α-cristobalite SiO2(101) with 4.9 single silanols per nm², reaction O-SiH2(NHtBu)* + HCOOH → O-SiH2(O2CH)* + tBuNH2 (co-reactant's ligand exchange; following O-H* + SiH2(NHtBu)2 → O-SiH2(NHtBu)* + tBuNH2; the grafted Si is bonded to one O of the surface), 1.63 nm² cell
functional: rev-vdW-DF2//r2SCAN+rVV10
remark: r2SCAN+rVV10 missed its lab check on barriers; a barrierless path may exist; a higher saddle may lie on the way; a lower path may exist; the saddle covers only a later part of the step
forward barrier from the adsorbed state: 0.29 eV
barrier height measured from the separated reactants: -0.36 eV
overall kinetic barrier (largest E_later − E_earlier over all pairs of states, counting desorption): 0.71 eV

clean Ge(001)-(2×1) apart from the reaction site, reaction CH(CH3)2* → H* + C3H6(g) (β-hydride elimination; the group's β H atom goes to a surface Ge atom that is two bonds from its site) at the two atoms of one dimer (Ge-CH(CH3)2 and Ge-H), 2.56 nm² supercell
functional: HSE06-D3(BJ)//r2SCAN+rVV10
remark: not checked against measurements
reaction barrier: 1.95 eV
E_a,rev (from adsorbed products): 0.80 eV
overall kinetic barrier for reaction and desorption (largest cumulative climb between any state and a later one): 2.04 eV

(100) silicon with a 2×1 dimer reconstruction and every dimer atom singly H-terminated, etch step (*Si)2(*SiH)Si(NH2) + HCl(g) → (*Si)2SiCl(NH2) + *SiH2 (HCl breaking the Si-Si dimer bond), cell area 1.18 nm²
functional: RPBE//r2SCAN+rVV10
remark: r2SCAN+rVV10 missed its lab check on barriers; a higher saddle may lie on the way; a proton is already shared or passed in the adsorbed state
forward barrier from the adsorbed state: 1.27 eV

β-Si3N4(0001) with 6.0 NH2 and 6.0 NH per nm², etch step (*N)Si(OH)3 + H2O(g) → *NH + Si(OH)4(g) (H2O breaking the last Si-N back bond, with a neighbouring group of the surface as the proton's relay; once the site has reacted with 2 H2O), 1.50 nm² cell
functional: RPBE//r2SCAN+rVV10
remark: r2SCAN+rVV10 missed its lab check on barriers; a lower path may exist
forward barrier from the adsorbed state: 1.40 eV
energy of the transition state with respect to the infinitely separated reactants: 1.13 eV
E_a,rev (from adsorbed products): 2.19 eV